First-principles data

H–Si(100)(2×1) with one Si–H bond per dimer atom, band of the symmetric B-Cl stretch of Cl bonded to B (mixed with the Si-B stretch of B bonded to two Cl and Si; the higher in wavenumber of 2 such; one mode per cell) at the reacting site after the step Si-H* + BCl3 → Si-BCl2* + HCl, cell area 1.2 nm² by rev-vdW-DF2 (remark: the product may have lower forms) → harm. freq. 840 cm-1
wurtzite GaN (P63mc), Sc on Ga's site next to Si on Ga's site, charge +1, C1 symmetry, local vibrational mode: the 3rd highest of 7, mainly a stretch of N-Si by PBEsol at r²SCAN's lattice (remark: may lie within the host's longitudinal optical band) → harm. freq. 751 cm-1